Relaxed structures from a DFT study of Mo(C6H6)2 adsorbed on Si-terminated tetragonal MoSi2(112) precovered with 6.1 Cl per nm²

They can include metastable forms and reference structures, such as a clean host or a free molecule. Learned potentials proposed many of the starting structures, and made any amorphous part.

A slab (C12Cl10H12Mo33Si80), relaxed in rev-vdW-DF2 with the first 64 atoms held:
147
Lattice="12.8556 0 0 -0.0108 12.8556 0 0 0 30" pbc="T T F"
Si 0.033 0.033 6
Si 6.461 0.033 6
Si 3.244 3.247 6
Si 9.672 3.247 6
Si 0.028 6.461 6
Si 6.456 6.461 6
Si 3.239 9.675 6
Si 9.667 9.675 6
Si 4.03 0.817 6.673
Si 10.458 0.817 6.673
Si 0.814 4.031 6.673
Si 7.242 4.031 6.673
Si 4.025 7.245 6.673
Si 10.453 7.245 6.673
Si 0.808 10.459 6.673
Si 7.236 10.459 6.673
Mo 1.63 1.631 7.321
Mo 8.058 1.631 7.321
Mo 4.841 4.845 7.321
Mo 11.269 4.845 7.321
Mo 1.624 8.059 7.321
Mo 8.052 8.059 7.321
Mo 4.836 11.273 7.321
Mo 11.263 11.273 7.321
Si 5.657 2.445 7.968
Si 12.085 2.445 7.968
Si 2.44 5.659 7.968
Si 8.868 5.659 7.968
Si 5.652 8.873 7.968
Si 12.079 8.873 7.968
Si 2.435 12.087 7.968
Si 8.863 12.087 7.968
Si 0.015 0.015 8.641
Si 6.443 0.015 8.641
Si 3.226 3.229 8.641
Si 9.654 3.229 8.641
Si 0.01 6.443 8.641
Si 6.438 6.443 8.641
Si 3.221 9.657 8.641
Si 9.649 9.657 8.641
Mo 4.042 0.829 9.289
Mo 10.47 0.829 9.289
Mo 0.826 4.043 9.289
Mo 7.253 4.043 9.289
Mo 4.037 7.257 9.289
Mo 10.465 7.257 9.289
Mo 0.82 10.471 9.289
Mo 7.248 10.471 9.289
Si 1.642 1.643 9.937
Si 8.069 1.643 9.937
Si 4.853 4.857 9.937
Si 11.281 4.857 9.937
Si 1.636 8.071 9.937
Si 8.064 8.071 9.937
Si 4.847 11.285 9.937
Si 11.275 11.285 9.937
Si 5.639 2.427 10.609
Si 12.066 2.427 10.609
Si 2.422 5.641 10.609
Si 8.85 5.641 10.609
Si 5.633 8.855 10.609
Si 12.061 8.855 10.609
Si 2.417 12.069 10.609
Si 8.845 12.069 10.609
Mo 6.454 0.026 11.247
Mo 3.231 3.241 11.229
Mo 0.02 6.452 11.219
Mo 0.02 0.03 11.274
Mo 9.674 3.241 11.27
Mo 6.455 6.439 11.267
Mo 3.225 9.657 11.26
Mo 9.659 9.666 11.262
Si 4.012 0.851 11.842
Si 10.412 7.278 11.846
Si 10.473 0.811 11.869
Si 7.24 4.034 11.868
Si 0.786 4.115 11.866
Si 4.034 7.251 11.879
Si 0.81 10.447 11.85
Si 7.258 10.437 12.001
Si 1.668 1.545 12.638
Si 11.314 4.746 12.636
Si 4.816 4.808 12.629
Si 1.615 8.012 12.632
Si 8.056 1.613 12.726
Si 8.027 8.038 12.724
Si 4.857 11.246 12.704
Si 11.267 11.226 12.756
Mo 12.103 8.835 13.135
Mo 5.626 2.401 13.157
Mo 12.037 2.378 13.224
Mo 2.444 5.632 13.157
Mo 8.812 5.602 13.208
Mo 5.582 8.819 13.171
Mo 2.399 12.039 13.158
Mo 8.845 12.078 13.169
Si 9.677 3.183 13.811
Si 6.446 6.404 13.82
Si 9.79 9.431 13.835
Si 3.22 9.645 13.821
Si 0.033 12.817 13.842
Si 6.516 12.838 13.838
Si 11.143 6.654 14.05
Si 1.443 3.478 14.066
Si 4.193 0.536 14.252
Si 3.739 3.504 14.442
Si 10.491 0.604 14.48
Si 7.36 3.701 14.463
Si 0.598 6.72 14.49
Si 4.108 7.046 14.487
Si 0.791 10.369 14.465
Si 8.281 10.715 15.103
Cl 6.431 9.621 15.472
Cl 12.828 3.158 15.647
Cl 9.673 6.295 15.64
Cl 10.49 0.888 16.575
Cl 3.811 3.838 16.553
Cl 7.457 3.776 16.582
Cl 0.622 6.946 16.587
Cl 4.191 7.308 16.582
Cl 0.683 10.525 16.572
H 5.606 1.763 16.738
H 3.178 1.134 16.994
Cl 9.02 10.646 17.056
C 5.334 0.808 17.189
C 3.957 0.448 17.331
H 7.397 0.24 17.614
C 6.337 12.808 17.705
C 3.593 12.095 17.995
H 2.543 11.828 18.109
C 5.976 11.605 18.375
C 4.608 11.247 18.513
H 6.753 10.96 18.783
H 4.335 10.327 19.031
Mo 4.912 0.505 19.385
H 5.713 3.432 19.477
H 3.243 3.034 19.671
C 5.341 2.612 20.093
C 3.94 2.385 20.202
H 7.33 1.889 20.628
C 6.257 1.734 20.742
H 2.383 1.085 21.009
C 3.455 1.278 20.955
C 5.772 0.627 21.494
C 4.37 0.398 21.599
H 6.464 12.793 21.964
H 3.988 12.39 22.152

A slab (C12Cl10H12Mo33Si80, net moment 0.7 μB), relaxed in rev-vdW-DF2 with the first 64 atoms held:
147
Lattice="12.8556 0 0 -0.0108 12.8556 0 0 0 30" pbc="T T F"
Si 0.033 0.033 6
Si 6.461 0.033 6
Si 3.244 3.247 6
Si 9.672 3.247 6
Si 0.028 6.461 6
Si 6.456 6.461 6
Si 3.239 9.675 6
Si 9.667 9.675 6
Si 4.03 0.817 6.673
Si 10.458 0.817 6.673
Si 0.814 4.031 6.673
Si 7.242 4.031 6.673
Si 4.025 7.245 6.673
Si 10.453 7.245 6.673
Si 0.808 10.459 6.673
Si 7.236 10.459 6.673
Mo 1.63 1.631 7.321
Mo 8.058 1.631 7.321
Mo 4.841 4.845 7.321
Mo 11.269 4.845 7.321
Mo 1.624 8.059 7.321
Mo 8.052 8.059 7.321
Mo 4.836 11.273 7.321
Mo 11.263 11.273 7.321
Si 5.657 2.445 7.968
Si 12.085 2.445 7.968
Si 2.44 5.659 7.968
Si 8.868 5.659 7.968
Si 5.652 8.873 7.968
Si 12.079 8.873 7.968
Si 2.435 12.087 7.968
Si 8.863 12.087 7.968
Si 0.015 0.015 8.641
Si 6.443 0.015 8.641
Si 3.226 3.229 8.641
Si 9.654 3.229 8.641
Si 0.01 6.443 8.641
Si 6.438 6.443 8.641
Si 3.221 9.657 8.641
Si 9.649 9.657 8.641
Mo 4.042 0.829 9.289
Mo 10.47 0.829 9.289
Mo 0.826 4.043 9.289
Mo 7.253 4.043 9.289
Mo 4.037 7.257 9.289
Mo 10.465 7.257 9.289
Mo 0.82 10.471 9.289
Mo 7.248 10.471 9.289
Si 1.642 1.643 9.937
Si 8.069 1.643 9.937
Si 4.853 4.857 9.937
Si 11.281 4.857 9.937
Si 1.636 8.071 9.937
Si 8.064 8.071 9.937
Si 4.847 11.285 9.937
Si 11.275 11.285 9.937
Si 5.639 2.427 10.609
Si 12.066 2.427 10.609
Si 2.422 5.641 10.609
Si 8.85 5.641 10.609
Si 5.633 8.855 10.609
Si 12.061 8.855 10.609
Si 2.417 12.069 10.609
Si 8.845 12.069 10.609
Mo 3.232 3.235 11.25
Mo 6.437 6.444 11.243
Mo 0.026 0.017 11.257
Mo 6.446 0.021 11.266
Mo 9.668 3.223 11.296
Mo 0.007 6.446 11.256
Mo 3.214 9.671 11.273
Mo 9.659 9.661 11.265
Si 4.008 7.248 11.849
Si 4.036 0.825 11.865
Si 0.803 4.023 11.856
Si 7.229 4.019 11.852
Si 10.462 7.232 11.862
Si 7.21 10.465 11.856
Si 10.466 0.818 11.958
Si 0.831 10.455 12.006
Si 11.304 11.185 12.574
Si 8.041 1.58 12.749
Si 1.655 1.673 12.728
Si 11.263 4.847 12.738
Si 4.837 4.854 12.673
Si 1.6 8.042 12.689
Si 8.038 8.073 12.709
Si 4.835 11.268 12.753
Mo 5.621 2.437 13.133
Mo 2.436 5.633 13.132
Mo 8.817 5.672 13.117
Mo 5.623 8.841 13.122
Mo 12.125 2.433 13.154
Mo 12.01 8.778 13.185
Mo 8.827 12.015 13.155
Mo 2.41 12.108 13.181
Si 0.069 0.071 13.816
Si 3.29 3.268 13.835
Si 9.311 3.375 13.822
Si 0.066 6.41 13.822
Si 6.466 6.504 13.816
Si 3.292 9.542 13.834
Si 9.635 9.645 13.828
Si 6.472 0.029 13.863
Si 0.928 3.907 14.446
Si 4.006 0.8 14.477
Si 6.95 4.181 14.473
Si 4.075 7.087 14.475
Si 10.327 7.188 14.462
Si 7.232 10.308 14.456
Si 10.719 12.517 14.639
Si 1.743 10.865 15.134
Cl 10.7 2.626 15.332
Cl 0.028 9.543 15.45
Cl 4.076 1.047 16.579
Cl 0.902 3.906 16.562
Cl 6.976 4.328 16.597
Cl 4.065 7.133 16.578
Cl 10.419 7.158 16.576
Cl 7.243 10.287 16.571
Cl 11.015 12.217 16.722
H 7.193 1.496 17.123
Cl 2.275 10.985 17.13
H 9.756 3.998 17.546
H 8.704 12.517 17.913
C 7.248 1.247 18.184
H 11.309 2.115 18.167
C 8.108 0.211 18.631
C 9.876 3.706 18.588
H 5.834 2.795 18.769
C 10.753 2.644 18.941
C 6.476 1.987 19.12
H 8.423 5.16 19.302
C 9.118 4.37 19.59
Mo 8.673 2.134 19.752
C 8.195 12.77 20.017
C 10.88 2.251 20.302
H 8.877 11.991 20.359
C 6.569 1.69 20.507
H 11.535 1.421 20.568
C 7.436 0.655 20.959
C 9.242 3.978 20.952
H 5.994 2.273 21.228
C 10.127 2.92 21.309
H 8.644 4.471 21.719
H 7.525 0.444 22.025
H 10.207 2.603 22.35

A slab (C12Cl10H12Mo33Si80, net moment 0.7 μB), relaxed in rev-vdW-DF2 with the first 64 atoms held:
147
Lattice="12.8556 0 0 -0.0108 12.8556 0 0 0 30" pbc="T T F"
Si 0.033 0.033 6
Si 6.461 0.033 6
Si 3.244 3.247 6
Si 9.672 3.247 6
Si 0.028 6.461 6
Si 6.456 6.461 6
Si 3.239 9.675 6
Si 9.667 9.675 6
Si 4.03 0.817 6.673
Si 10.458 0.817 6.673
Si 0.814 4.031 6.673
Si 7.242 4.031 6.673
Si 4.025 7.245 6.673
Si 10.453 7.245 6.673
Si 0.808 10.459 6.673
Si 7.236 10.459 6.673
Mo 1.63 1.631 7.321
Mo 8.058 1.631 7.321
Mo 4.841 4.845 7.321
Mo 11.269 4.845 7.321
Mo 1.624 8.059 7.321
Mo 8.052 8.059 7.321
Mo 4.836 11.273 7.321
Mo 11.263 11.273 7.321
Si 5.657 2.445 7.968
Si 12.085 2.445 7.968
Si 2.44 5.659 7.968
Si 8.868 5.659 7.968
Si 5.652 8.873 7.968
Si 12.079 8.873 7.968
Si 2.435 12.087 7.968
Si 8.863 12.087 7.968
Si 0.015 0.015 8.641
Si 6.443 0.015 8.641
Si 3.226 3.229 8.641
Si 9.654 3.229 8.641
Si 0.01 6.443 8.641
Si 6.438 6.443 8.641
Si 3.221 9.657 8.641
Si 9.649 9.657 8.641
Mo 4.042 0.829 9.289
Mo 10.47 0.829 9.289
Mo 0.826 4.043 9.289
Mo 7.253 4.043 9.289
Mo 4.037 7.257 9.289
Mo 10.465 7.257 9.289
Mo 0.82 10.471 9.289
Mo 7.248 10.471 9.289
Si 1.642 1.643 9.937
Si 8.069 1.643 9.937
Si 4.853 4.857 9.937
Si 11.281 4.857 9.937
Si 1.636 8.071 9.937
Si 8.064 8.071 9.937
Si 4.847 11.285 9.937
Si 11.275 11.285 9.937
Si 5.639 2.427 10.609
Si 12.066 2.427 10.609
Si 2.422 5.641 10.609
Si 8.85 5.641 10.609
Si 5.633 8.855 10.609
Si 12.061 8.855 10.609
Si 2.417 12.069 10.609
Si 8.845 12.069 10.609
Mo 3.232 3.235 11.247
Mo 6.437 6.443 11.243
Mo 0.024 0.017 11.262
Mo 6.444 0.02 11.27
Mo 9.669 3.222 11.294
Mo 0.009 6.446 11.256
Mo 3.214 9.671 11.274
Mo 9.661 9.662 11.259
Si 4.009 7.247 11.849
Si 4.038 0.822 11.861
Si 0.804 4.023 11.856
Si 7.232 4.017 11.852
Si 10.462 7.234 11.861
Si 7.207 10.466 11.855
Si 10.465 0.819 11.961
Si 0.83 10.455 12.007
Si 11.301 11.189 12.575
Si 1.652 1.672 12.73
Si 4.841 4.853 12.668
Si 11.266 4.85 12.735
Si 1.6 8.042 12.687
Si 8.042 8.072 12.71
Si 8.044 1.583 12.763
Si 4.833 11.264 12.758
Mo 5.62 2.437 13.135
Mo 2.438 5.634 13.131
Mo 8.821 5.67 13.114
Mo 5.625 8.836 13.119
Mo 12.125 2.438 13.159
Mo 12.011 8.78 13.184
Mo 8.826 12.012 13.151
Mo 2.406 12.109 13.18
Si 0.059 0.073 13.829
Si 3.292 3.274 13.827
Si 9.344 3.374 13.824
Si 0.069 6.41 13.823
Si 6.474 6.493 13.817
Si 3.296 9.533 13.835
Si 9.651 9.641 13.817
Si 6.473 0.024 13.87
Si 0.935 3.906 14.447
Si 7.278 10.25 14.447
Si 3.975 0.825 14.459
Si 6.984 4.161 14.469
Si 4.096 7.066 14.473
Si 10.353 7.162 14.462
Si 10.699 12.516 14.657
Si 1.749 10.855 15.129
Cl 10.708 2.657 15.361
Cl 0.022 9.557 15.457
Cl 3.979 1.107 16.572
Cl 0.942 3.904 16.561
Cl 7.086 4.299 16.592
Cl 4.093 7.099 16.581
Cl 10.435 7.159 16.568
Cl 7.353 10.101 16.554
Cl 10.88 12.225 16.734
H 6.954 1.361 16.791
Cl 2.303 10.964 17.128
C 7.362 0.974 17.726
H 8.943 2.468 17.84
H 5.84 12.276 17.927
C 8.484 1.606 18.326
H 4.819 3.489 18.35
C 6.72 12.735 18.376
C 5.148 3.189 19.346
H 6.735 4.679 19.444
H 3.717 1.553 19.504
C 8.976 1.146 19.576
C 7.214 12.27 19.624
Mo 6.752 1.642 19.826
H 9.825 1.646 20.044
C 4.528 2.088 20
C 6.24 3.86 19.965
H 6.718 11.441 20.129
C 8.347 0.049 20.227
C 6.714 3.429 21.236
H 8.701 12.562 21.196
C 5 1.657 21.272
H 7.57 3.925 21.695
H 4.543 0.794 21.758
C 6.093 2.328 21.892
H 6.471 1.981 22.854

A slab (C12Cl10H12Mo33Si80, net moment 0.7 μB), relaxed in rev-vdW-DF2 with the first 64 atoms held:
147
Lattice="12.8556 0 0 -0.0108 12.8556 0 0 0 30" pbc="T T F"
Si 0.033 0.033 6
Si 6.461 0.033 6
Si 3.244 3.247 6
Si 9.672 3.247 6
Si 0.028 6.461 6
Si 6.456 6.461 6
Si 3.239 9.675 6
Si 9.667 9.675 6
Si 4.03 0.817 6.673
Si 10.458 0.817 6.673
Si 0.814 4.031 6.673
Si 7.242 4.031 6.673
Si 4.025 7.245 6.673
Si 10.453 7.245 6.673
Si 0.808 10.459 6.673
Si 7.236 10.459 6.673
Mo 1.63 1.631 7.321
Mo 8.058 1.631 7.321
Mo 4.841 4.845 7.321
Mo 11.269 4.845 7.321
Mo 1.624 8.059 7.321
Mo 8.052 8.059 7.321
Mo 4.836 11.273 7.321
Mo 11.263 11.273 7.321
Si 5.657 2.445 7.968
Si 12.085 2.445 7.968
Si 2.44 5.659 7.968
Si 8.868 5.659 7.968
Si 5.652 8.873 7.968
Si 12.079 8.873 7.968
Si 2.435 12.087 7.968
Si 8.863 12.087 7.968
Si 0.015 0.015 8.641
Si 6.443 0.015 8.641
Si 3.226 3.229 8.641
Si 9.654 3.229 8.641
Si 0.01 6.443 8.641
Si 6.438 6.443 8.641
Si 3.221 9.657 8.641
Si 9.649 9.657 8.641
Mo 4.042 0.829 9.289
Mo 10.47 0.829 9.289
Mo 0.826 4.043 9.289
Mo 7.253 4.043 9.289
Mo 4.037 7.257 9.289
Mo 10.465 7.257 9.289
Mo 0.82 10.471 9.289
Mo 7.248 10.471 9.289
Si 1.642 1.643 9.937
Si 8.069 1.643 9.937
Si 4.853 4.857 9.937
Si 11.281 4.857 9.937
Si 1.636 8.071 9.937
Si 8.064 8.071 9.937
Si 4.847 11.285 9.937
Si 11.275 11.285 9.937
Si 5.639 2.427 10.609
Si 12.066 2.427 10.609
Si 2.422 5.641 10.609
Si 8.85 5.641 10.609
Si 5.633 8.855 10.609
Si 12.061 8.855 10.609
Si 2.417 12.069 10.609
Si 8.845 12.069 10.609
Mo 3.232 3.235 11.248
Mo 6.437 6.443 11.242
Mo 0.024 0.018 11.262
Mo 6.444 0.021 11.27
Mo 9.669 3.222 11.295
Mo 0.009 6.446 11.256
Mo 3.214 9.671 11.274
Mo 9.661 9.662 11.259
Si 4.009 7.247 11.849
Si 4.038 0.823 11.862
Si 0.804 4.023 11.856
Si 7.232 4.017 11.853
Si 10.462 7.234 11.861
Si 7.207 10.466 11.855
Si 10.465 0.819 11.961
Si 0.83 10.455 12.007
Si 11.302 11.189 12.575
Si 1.652 1.672 12.73
Si 4.841 4.853 12.669
Si 11.266 4.85 12.735
Si 1.6 8.043 12.687
Si 8.042 8.072 12.709
Si 8.044 1.583 12.762
Si 4.833 11.265 12.757
Mo 5.621 2.438 13.136
Mo 2.438 5.634 13.131
Mo 8.821 5.671 13.114
Mo 5.625 8.836 13.118
Mo 12.125 2.438 13.159
Mo 12.011 8.78 13.184
Mo 8.826 12.012 13.151
Mo 2.407 12.11 13.18
Si 0.058 0.073 13.829
Si 3.292 3.274 13.828
Si 9.342 3.375 13.824
Si 0.069 6.41 13.823
Si 6.473 6.495 13.816
Si 3.296 9.535 13.835
Si 9.651 9.641 13.817
Si 6.473 0.024 13.87
Si 0.936 3.906 14.448
Si 7.28 10.247 14.447
Si 3.979 0.824 14.46
Si 6.982 4.166 14.47
Si 4.094 7.068 14.473
Si 10.353 7.162 14.462
Si 10.699 12.514 14.658
Si 1.749 10.857 15.13
Cl 10.708 2.656 15.359
Cl 0.023 9.557 15.457
Cl 3.99 1.108 16.573
Cl 0.942 3.904 16.561
Cl 7.083 4.325 16.592
Cl 4.091 7.101 16.581
Cl 10.435 7.16 16.568
Cl 7.353 10.094 16.554
Cl 10.88 12.222 16.735
H 7.009 1.435 16.776
Cl 2.303 10.967 17.128
C 7.416 1.032 17.706
H 8.989 2.532 17.856
H 5.901 12.324 17.87
C 8.533 1.659 18.322
C 6.777 12.778 18.331
H 4.851 3.512 18.366
C 5.184 3.202 19.358
H 3.761 1.557 19.498
H 6.764 4.698 19.472
C 9.022 1.175 19.565
C 7.268 12.291 19.572
Mo 6.796 1.658 19.815
H 9.867 1.669 20.046
C 4.57 2.09 19.999
C 6.273 3.87 19.983
H 6.774 11.448 20.056
C 8.396 0.061 20.191
C 6.751 3.426 21.249
H 8.748 12.554 21.152
C 5.045 1.645 21.265
H 4.594 0.773 21.74
H 7.606 3.92 21.712
C 6.136 2.313 21.892
H 6.518 1.955 22.848

A slab (C12Cl10H12Mo33Si80, net moment 0.7 μB), relaxed in rev-vdW-DF2 with the first 64 atoms held:
147
Lattice="12.8556 0 0 -0.0108 12.8556 0 0 0 30" pbc="T T F"
Si 0.033 0.033 6
Si 6.461 0.033 6
Si 3.244 3.247 6
Si 9.672 3.247 6
Si 0.028 6.461 6
Si 6.456 6.461 6
Si 3.239 9.675 6
Si 9.667 9.675 6
Si 4.03 0.817 6.672
Si 10.458 0.817 6.672
Si 0.814 4.031 6.672
Si 7.242 4.031 6.672
Si 4.025 7.245 6.672
Si 10.453 7.245 6.672
Si 0.808 10.459 6.672
Si 7.236 10.459 6.672
Mo 1.63 1.631 7.32
Mo 8.058 1.631 7.32
Mo 4.841 4.845 7.32
Mo 11.269 4.845 7.32
Mo 1.624 8.059 7.32
Mo 8.052 8.059 7.32
Mo 4.836 11.273 7.32
Mo 11.263 11.273 7.32
Si 5.657 2.445 7.968
Si 12.085 2.445 7.968
Si 2.44 5.659 7.968
Si 8.868 5.659 7.968
Si 5.652 8.873 7.968
Si 12.079 8.873 7.968
Si 2.435 12.087 7.968
Si 8.863 12.087 7.968
Si 0.015 0.015 8.641
Si 6.443 0.015 8.641
Si 3.226 3.229 8.641
Si 9.654 3.229 8.641
Si 0.01 6.443 8.641
Si 6.438 6.443 8.641
Si 3.221 9.657 8.641
Si 9.649 9.657 8.641
Mo 4.042 0.829 9.289
Mo 10.47 0.829 9.289
Mo 0.826 4.043 9.289
Mo 7.253 4.043 9.289
Mo 4.037 7.257 9.289
Mo 10.465 7.257 9.289
Mo 0.82 10.471 9.289
Mo 7.248 10.471 9.289
Si 1.642 1.643 9.937
Si 8.069 1.643 9.937
Si 4.853 4.857 9.937
Si 11.281 4.857 9.937
Si 1.636 8.071 9.937
Si 8.064 8.071 9.937
Si 4.848 11.285 9.937
Si 11.275 11.285 9.937
Si 5.639 2.427 10.609
Si 12.066 2.427 10.609
Si 2.422 5.641 10.609
Si 8.85 5.641 10.609
Si 5.633 8.855 10.609
Si 12.061 8.855 10.609
Si 2.417 12.068 10.609
Si 8.844 12.068 10.609
Mo 3.232 3.235 11.247
Mo 6.438 6.443 11.243
Mo 0.024 0.018 11.262
Mo 6.444 0.02 11.271
Mo 9.668 3.222 11.294
Mo 0.009 6.446 11.256
Mo 3.214 9.671 11.273
Mo 9.661 9.661 11.259
Si 4.009 7.247 11.849
Si 4.038 0.822 11.861
Si 0.804 4.023 11.856
Si 7.232 4.017 11.853
Si 10.462 7.234 11.861
Si 7.207 10.466 11.855
Si 10.465 0.819 11.961
Si 0.83 10.455 12.007
Si 11.302 11.189 12.575
Si 1.652 1.672 12.729
Si 4.841 4.853 12.668
Si 11.267 4.85 12.735
Si 1.6 8.042 12.687
Si 8.042 8.071 12.71
Si 8.043 1.583 12.763
Si 4.833 11.264 12.758
Mo 5.62 2.437 13.136
Mo 2.438 5.634 13.13
Mo 8.822 5.67 13.114
Mo 5.625 8.835 13.118
Mo 12.124 2.438 13.159
Mo 12.011 8.78 13.184
Mo 8.826 12.012 13.151
Mo 2.406 12.109 13.179
Si 0.058 0.073 13.829
Si 3.292 3.275 13.827
Si 9.345 3.374 13.823
Si 0.07 6.41 13.823
Si 6.474 6.492 13.818
Si 3.297 9.533 13.835
Si 9.652 9.64 13.816
Si 6.473 0.023 13.871
Si 0.935 3.906 14.448
Si 7.283 10.243 14.446
Si 3.972 0.827 14.457
Si 6.986 4.16 14.471
Si 4.096 7.066 14.473
Si 10.355 7.16 14.462
Si 10.699 12.513 14.658
Si 1.75 10.855 15.129
Cl 10.707 2.656 15.361
Cl 0.024 9.556 15.457
Cl 3.966 1.114 16.569
Cl 0.942 3.905 16.561
Cl 7.096 4.292 16.595
Cl 4.093 7.098 16.581
Cl 10.436 7.16 16.568
Cl 7.363 10.084 16.553
Cl 10.883 12.218 16.735
H 6.945 1.362 16.778
Cl 2.307 10.963 17.127
C 7.348 0.955 17.707
H 8.941 2.433 17.85
H 5.813 12.266 17.878
C 8.474 1.568 18.32
C 6.696 12.71 18.336
H 4.835 3.485 18.364
C 5.155 3.164 19.357
H 3.705 1.541 19.476
H 6.758 4.634 19.491
C 8.96 1.08 19.563
C 7.183 12.219 19.577
Mo 6.739 1.592 19.816
H 9.812 1.565 20.041
C 4.519 2.058 19.986
C 6.25 3.811 19.994
H 6.68 11.384 20.065
C 8.309 12.833 20.193
H 8.67 12.47 21.155
C 4.978 1.598 21.253
C 6.711 3.351 21.26
H 4.51 0.731 21.719
H 7.57 3.829 21.733
C 6.074 2.245 21.892
H 6.443 1.875 22.849

A slab (C12Cl10H12Mo33Si80), relaxed in rev-vdW-DF2 with the first 64 atoms held:
147
Lattice="12.8556 0 0 -0.0108 12.8556 0 0 0 30" pbc="T T F"
Si 0.033 0.033 6
Si 6.461 0.033 6
Si 3.244 3.247 6
Si 9.672 3.247 6
Si 0.028 6.461 6
Si 6.456 6.461 6
Si 3.239 9.675 6
Si 9.667 9.675 6
Si 4.03 0.817 6.673
Si 10.458 0.817 6.673
Si 0.814 4.031 6.673
Si 7.242 4.031 6.673
Si 4.025 7.245 6.673
Si 10.453 7.245 6.673
Si 0.808 10.459 6.673
Si 7.236 10.459 6.673
Mo 1.63 1.631 7.321
Mo 8.058 1.631 7.321
Mo 4.841 4.845 7.321
Mo 11.269 4.845 7.321
Mo 1.624 8.059 7.321
Mo 8.052 8.059 7.321
Mo 4.836 11.273 7.321
Mo 11.263 11.273 7.321
Si 5.657 2.445 7.968
Si 12.085 2.445 7.968
Si 2.44 5.659 7.968
Si 8.868 5.659 7.968
Si 5.652 8.873 7.968
Si 12.079 8.873 7.968
Si 2.435 12.087 7.968
Si 8.863 12.087 7.968
Si 0.015 0.015 8.641
Si 6.443 0.015 8.641
Si 3.226 3.229 8.641
Si 9.654 3.229 8.641
Si 0.01 6.443 8.641
Si 6.438 6.443 8.641
Si 3.221 9.657 8.641
Si 9.649 9.657 8.641
Mo 4.042 0.829 9.289
Mo 10.47 0.829 9.289
Mo 0.826 4.043 9.289
Mo 7.253 4.043 9.289
Mo 4.037 7.257 9.289
Mo 10.465 7.257 9.289
Mo 0.82 10.471 9.289
Mo 7.248 10.471 9.289
Si 1.642 1.643 9.937
Si 8.069 1.643 9.937
Si 4.853 4.857 9.937
Si 11.281 4.857 9.937
Si 1.636 8.071 9.937
Si 8.064 8.071 9.937
Si 4.847 11.285 9.937
Si 11.275 11.285 9.937
Si 5.639 2.427 10.609
Si 12.066 2.427 10.609
Si 2.422 5.641 10.609
Si 8.85 5.641 10.609
Si 5.633 8.855 10.609
Si 12.061 8.855 10.609
Si 2.417 12.069 10.609
Si 8.845 12.069 10.609
Mo 6.445 0.033 11.242
Mo 9.657 9.668 11.237
Mo 0.03 0.006 11.267
Mo 3.25 3.23 11.277
Mo 9.651 3.219 11.25
Mo 0.013 6.456 11.256
Mo 6.441 6.453 11.267
Mo 3.238 9.663 11.269
Si 0.791 10.477 11.842
Si 10.458 0.816 11.864
Si 3.975 0.879 11.882
Si 0.812 4.003 11.853
Si 7.248 4.015 11.867
Si 4.036 7.229 11.865
Si 10.444 7.275 11.867
Si 7.227 10.542 11.879
Si 8.04 1.602 12.621
Si 8.102 7.968 12.64
Si 4.886 11.099 12.584
Si 11.235 11.242 12.632
Si 4.864 4.815 12.693
Si 11.279 4.849 12.715
Si 1.63 8.025 12.689
Si 1.632 1.611 12.829
Mo 12.054 2.439 13.117
Mo 2.407 5.636 13.107
Mo 8.874 5.617 13.12
Mo 5.608 8.77 13.228
Mo 12.025 8.811 13.194
Mo 2.362 12.019 13.204
Mo 8.867 12.077 13.177
Mo 5.708 2.404 13.254
Si 0.001 0.029 13.832
Si 9.735 3.209 13.818
Si 0.078 6.441 13.837
Si 6.524 6.352 13.844
Si 3.272 9.555 13.832
Si 3.003 3.343 13.861
Si 4.816 0.082 13.961
Si 7.88 9.886 14.08
Si 0.945 10.107 14.264
Si 10.52 0.73 14.484
Si 7.457 3.876 14.476
Si 0.655 4.05 14.488
Si 4.151 6.867 14.461
Si 10.55 6.963 14.474
Si 10.172 9.986 14.482
Si 7.079 0.326 14.553
Cl 4.424 2.948 15.469
Cl 3.298 12.619 15.601
Cl 6.388 9.532 15.655
Cl 10.577 1.055 16.57
Cl 0.749 3.989 16.595
Cl 7.45 4.049 16.569
Cl 10.61 6.845 16.575
Cl 4.12 6.945 16.567
H 2.104 10.069 16.555
Cl 10.41 10.367 16.557
Cl 7.018 0.476 16.658
H 0.723 0.414 17.179
C 2.139 9.852 17.627
H 0.069 9.163 17.716
H 4.203 10.527 17.831
H 2.94 0.964 18.228
C 0.873 0.271 18.251
C 0.989 9.335 18.28
C 3.336 10.112 18.348
H 11.716 12.333 18.576
C 2.125 0.587 18.846
C 12.662 12.601 19.046
Mo 1.629 11.26 19.334
C 1.035 9.084 19.679
C 3.38 9.855 19.745
C 2.321 0.382 20.24
H 0.148 8.713 20.194
H 4.287 10.072 20.311
C 2.229 9.344 20.41
C 0.001 12.401 20.441
H 3.289 0.604 20.691
H 12.053 11.979 21.047
C 1.252 12.72 21.04
H 2.257 9.173 21.486
H 1.409 12.545 22.105
